DFT results

HSEsol gives a neutral zirconium vacancy in a sheet of Hf2ZrS6 (36-atom supercell) a conduction band minimum below the vacuum level of 5.01 eV.

DFT-LDA predicts that a 2D sheet of r-boron nitride (space group R3m, rhombohedral) (4-layer stack) (remark: doubtful) has a conduction band minimum below the vacuum level of 2.24 eV. As measured, BN (cubic, F-43m) has an electron affinity of -0.3 eV.

r2SCAN+rVV10 gives a 2D sheet of WMoTe4 (space group Cm, monoclinic) (2-layer stack) (remark: doubtful) a conduction band minimum below the vacuum level of 3.88 eV.

DFT (PBEsol) predicts that a (11-20) slab of ScInN2 (space group R-3m, rhombohedral) (8.1 Å thick film) has a conduction band minimum below the vacuum level of 3.96 eV.

PBE+D3(BJ) gives a 2D sheet of beta-gallium selenide (space group P63/mmc, hexagonal) (4-layer stack) a conduction band minimum below the vacuum level of 4.03 eV. In experiments on GaSe (phase not stated), the electron affinity is 3.35 eV.

PW91 gives a (11-20) slab of SnGe2SeTe2 (space group P3m1, trigonal) (8.4 Å thick film) a conduction band minimum below the vacuum level of 4.11 eV.

PBE0@PBE gives a (010) slab of InGaAl2N4 (space group Cm, monoclinic) (6.5 Å thick film) a conduction band minimum below the vacuum level of 3.29 eV.

PBE+D3(BJ) gives a 2D sheet of WMoSe4 (space group Pmmn, orthorhombic) (2-layer stack) a conduction band minimum below the vacuum level of 3.84 eV.

PBE+D3 gives a slab model of the (001) surface of cadmium oxide (CdO) (~12 Å thick, outermost Cd replaced by Mg) a conduction band minimum below the vacuum level of 4.32 eV.

RPBE predicts that a (11-20) slab of Ga2AlN3 (space group P3m1, trigonal) (6.4 Å thick film) has a conduction band minimum below the vacuum level of 3.78 eV.

DFT-LDA predicts that a (110) slab of Na3Cl2Br (space group I4/mmm, tetragonal) (11.4 Å thick film) has a conduction band minimum below the vacuum level of 2.34 eV.

HSE06 hybrid DFT gives As substituting for Te in a sheet of Sb2Se2Te (1 in 7) (remark: doubtful: the k-points may have missed a band edge, or a crossing of bands) a conduction band minimum below the vacuum level of 5.77 eV.

DFT (PBE) gives the (100) surface of HfZrO4 (space group P21) (15.1 Å film) a conduction band minimum below the vacuum level of 3.69 eV.

DFT (PBE) gives a (11-20) slab of ZnPtAs2 (space group R3m, rhombohedral) (4.0 Å thick film) a conduction band minimum below the vacuum level of 4.48 eV.

PBE+rVV10L predicts that a 2D sheet of GeBiInTe4 (space group R3m, rhombohedral) (1L) (remark: doubtful) has a conduction band minimum below the vacuum level of 4.59 eV.

DFT (PBEsol) predicts that a (11-20) slab of InGaPAs (space group P3m1, trigonal) (4.1 Å thick film) has a conduction band minimum below the vacuum level of 3.73 eV.

DFT (PBEsol) predicts that a (110) slab of pyrite palladium diselenide (4.5 Å thick film) has a conduction band minimum below the vacuum level of 5.00 eV. Experimentally, PdSe2 (Pbca) has an electron affinity of 4.35 eV (nanostructure, 10.5 nm thick nanosheet).

DFT (PBEsol) predicts that a (0001) slab of corundum-type indium oxide (space group R-3c, rhombohedral) (9.7 Å thick film) has a conduction band minimum below the vacuum level of 5.16 eV. As measured, In2O3 (Ia-3) has an electron affinity of 4.5 eV.

DFT (PBE) predicts that a (100) slab of zirconia (ZrO2) (space group Pca21, orthorhombic) (8.0 Å thick film) has a conduction band minimum below the vacuum level of 3.42 eV. In experiments on ZrO2 (phase not stated), the electron affinity is 2.07 eV.

PBE0@PBE gives a (11-20) slab of KInS2 (space group R-3m, rhombohedral) (7.9 Å thick film) a conduction band minimum below the vacuum level of 2.17 eV.

rev-vdW-DF2 predicts that a (11-20) slab of Pb2SSe (space group R-3m, rhombohedral) (4.3 Å thick film) has a conduction band minimum below the vacuum level of 3.40 eV.

DFT (PBE) gives the (11-20) surface of Zn3S2Se (space group P3m1) (7.7 Å film) a conduction band minimum below the vacuum level of 3.58 eV.

rSCAN predicts that a 2D sheet of MgH4ZnO4 has a conduction band minimum below the vacuum level of 1.09 eV.

DFT (PBEsol) gives a (0001) slab of GaInO3 (space group R-3, rhombohedral) (18.8 Å thick film) a conduction band minimum below the vacuum level of 4.54 eV.